According to HSE06, a defect pair of substitutional titanium on the hafnium site and substitutional gallium on the hafnium site in HfO4Zr (Pc, #7) (polar orthorhombic phase, Hf and Zr in alternate (001) planes, charge 0, spin 1/2, about C1 symmetry, nucleus: Zr with 7 O at 2.03 to 2.29 Å, 3.53 Å from the atom with the most spin) (remark: not checked against measurements; a lower, rearranged state exists) has a ⁹¹Zr quadrupole coupling constant CQ of -29.0 MHz and an electric field gradient asymmetry parameter of 0.71.
At the PBEsol on HSE06 geometries level, Nb on Zr's site next to interstitial O in monoclinic ZrO2 (P21/c) (charge 0, spin 1/2, about C1 symmetry, nucleus: Zr with 7 O at 2.06 to 2.30 Å, 3.13 Å from the atom with the most spin) (remark: this charge is never the stable one; the sign means little, as η is near 1) shows a ⁹¹Zr quadrupole coupling constant CQ of 21.4 MHz.